First-principles data

Q: What does r²SCAN give for ordered AgInTe0.5Se1.5 (C2, #5)?
A: The mean distance from Te to its 4 nearest neighbours is 2.784 Å and the mean distance from Se to its 4 nearest neighbours is 2.643 Å.

Q: What does PBEsol give for ordered BeZnTe0.5S1.5 (Cm, #8)?
A: The mean distance from Te to its 4 nearest neighbours is 2.458 Å and the mean distance from S to its 4 nearest neighbours is 2.241 Å.

Task: estimate the HSE06 result for ordered RbCuMnTe0.5S1.5 (C2, #5) (remark: not the ground state).
Answer: mean distance from Te to its 4 nearest neighbours 2.710 Å and mean distance from S to its 4 nearest neighbours 2.452 Å

Task: estimate the PBEsol result for TeSe3O8 (C2, #5).
Answer: mean distance from Te to its 4 nearest neighbours 2.038 Å and mean distance from Se to its 4 nearest neighbours 1.918 Å

Q: What does r²SCAN give for Cu4Al4Te3SeS4 (P1)?
A: The mean distance from Te to its 4 nearest neighbours is 2.571 Å.

Task: estimate the r²SCAN result for ordered Mg0.5Hg0.5Te0.25Se0.75 (Pm, #6).
Answer: mean distance from Te to its 4 nearest neighbours 2.776 Å and mean distance from Se to its 4 nearest neighbours 2.648 Å

Q: What does r²SCAN give for AgInTeSe (P21, #4)?
A: The mean distance from Te to its 4 nearest neighbours is 2.800 Å and the mean distance from Se to its 4 nearest neighbours is 2.658 Å.

Task: estimate the HSE06 result for Cu2HgSiS2TeSe (P1, #1).
Answer: mean distance from Te to its 4 nearest neighbours 2.610 Å

Q: What does PBEsol give for ordered ZnSe0.25Te0.5S0.25 (Cm, #8)?
A: The mean distance from Te to its 4 nearest neighbours is 2.592 Å and the mean distance from S to its 4 nearest neighbours is 2.387 Å.

Task: estimate the r²SCAN result for Zn6TeSe5 (C2, #5).
Answer: mean distance from Te to its 4 nearest neighbours 2.634 Å and mean distance from Se to its 4 nearest neighbours 2.509 Å

Task: estimate the HSE06 result for ordered Cs0.5K0.5NaTe0.75Se0.25 (Pm, #6).
Answer: mean distance from Te to its 4 nearest neighbours 3.139 Å and mean distance from Se to its 4 nearest neighbours 3.000 Å

Q: What does HSE06 give for AgCdGaTeSe2 (Cc)?
A: The mean distance from Te to its 4 nearest neighbours is 2.714 Å and the mean distance from Se to its 4 nearest neighbours is 2.610 Å.

Task: estimate the HSE06 result for ordered CoPTe0.625Se0.375 (P1, #1).
Answer: mean distance from Te to its 4 nearest neighbours 2.501 Å